Simulation summary

We ran transition-state theory on optB88-vdW//r²SCAN+rVV10 (no better than guessing on published processes) on the initial uptake of tricarbonyl(2,3-dimethylbutadiene)ruthenium with no inhibitor on bare Ru(0001) versus β-Si3N4(0001) with 6.0 Si-H and 6.0 NH per nm² (10 Pa precursor partial pressure) (remark: r2SCAN+rVV10 missed its lab check on sticking probabilities; first steps on ideal surfaces, not a film's selectivity; the limits are for a further step that takes 1 s or no time; this approach missed its lab check on selectivity; uptake on Ru(0001) may be too high) and found that its lower limit of log10 of the uptake rate on ruthenium (0001) over that on hydrogen-terminated Si3N4 at 150 °C is 20.6 and its upper bound on log10 of the ratio of the uptake rate on Ru(0001) to that on H-terminated Si3N4 at 150 °C is 22.0.